Calculated properties

Crystal, Case, Method, Remark, Result
bare Ru(0001), "surface Ru atom (bonded to 9 Ru, and to O of the adsorbate; level with the adsorbate-free surface's top heavy atom) beside intact adsorbed MeOH, coverage 0.99 per nm²", r2SCAN ΔSCF on r2SCAN+rVV10 geometries, -, binding energy Eb of the ruthenium 3d5/2 level with respect to the Fermi energy after calibration to one experimental line 279.84 eV; Ru 3d5/2 CLS relative to the substrate component -0.16 eV; Ru 3d5/2 BE shift from the substrate line (initial-state part only) -0.11 eV; final-state (screening) contribution to the Ru 3d5/2 binding energy shift from the substrate line -0.05 eV
clean (110) surface of RuAl, "surface Ru atom (bonded to 6 Al and 4 Ru, and to S of the adsorbate; 0.1 Å above the adsorbate-free surface's top heavy atom) beside reacted EtSH (split into C2H5S (on Ru) and H (on Ru)), θ = 1.00 nm⁻²", r2SCAN ΔSCF on r2SCAN+rVV10 geometries, "its lab check passed, but had no case like this; its calibration, in a metal, may not carry over; other products may be lower", binding energy Eb of the ruthenium 3d5/2 level with respect to the Fermi energy after calibration to one experimental line 279.00 eV